{"compound": "a 6-atom Al cluster on Pt(111)", "system": "lowest form found, unreacted with the surface", "method": "r²SCAN+rVV10", "remark": "this method missed its lab check; a larger cell may hold a lower, longer shape; rests on an intact structure that is metastable against reacting with the surface; the program warned about an electronic state", "fragmentation energy into adsorbed clusters of 4 and 2 atoms [eV]": -0.40}
{"compound": "gaseous TaI5", "system": "name: tantalum pentaiodide", "method": "ωB97X-D3(BJ)", "distance from the Ta centre to the nearest ligand I atom [Å]": 2.607, "maximum Ta–I distance (central atom to ligand) [Å]": 2.648, "smallest ∠(I–Ta–I) [degrees]": 90, "θ_max(I–Ta–I) [degrees]": 180}
{"compound": "gas-phase dissociative electron attachment e⁻ + V(O)Me → VMe + O⁻", "method": "B2GP-PLYP-D3(BJ)//ωB97X-D3(BJ)", "remark": "not checked against measurements", "reaction threshold energy from thermochemistry at 0 K [eV]": 5.22}
{"compound": "GaN (gallium mononitride)", "space_group": "P63mc, hexagonal", "system": "Ga-site Ti at an a-type TED, Burgers vector 1/3⟨11-20⟩, line along [0001], glide plane (1-100), core structure: 5/7 ring, one defect per 10.4 Å of line", "method": "HSE06 on r²SCAN geometries", "remark": "the same calculation in r2SCAN missed its lab check in Si; the core shifts or is rebuilt, so it depends on the defects' spacing", "binding energy to the dislocation (positive = attractive) at a Fermi level 1.6 eV above the VBM [eV]": 0.27, "binding energy to the dislocation (positive = attractive) at a Fermi level 2.8 eV above the VBM [eV]": 1.91}